Calculated properties

The reaction N-H* + SiH2Cl2 → N-SiH2Cl* + HCl (first ligand exchange) on Si(100)-(2×1), with one NH2 and one H on each dimer, and every NH2 on the same side of the row (1.18 nm² cell) was studied in rev-vdW-DF2//r2SCAN+rVV10 (remark: not checked against measurements), where its adsorption energy before reaction (negative if bound) equals -0.38 eV.